Within GGA-PBEsol, the step along [010] on the (100) surface of W [Im-3m] (unreconstructed, one layer high, from the vicinal (701) surface with terraces 11.1 Å wide) (remark: rough, as it depends on the slab's thickness; such dipoles came out smaller than the few measured ones) is found to have a step dipole moment per repeat unit (positive when it reduces the work function) of 0.029 D.
The densely packed step exposing a triangular microfacet (step B) on the (111) facet of nickel (Ni) [Fm-3m] (obtained from the unreconstructed stepped (331) surface with single-layer steps and 5.0 Å terraces) was studied in GGA-PBEsol (remark: such dipoles came out smaller than the few measured ones), where its step dipole moment per repeat unit (positive when it reduces the work function) equals 0.156 D.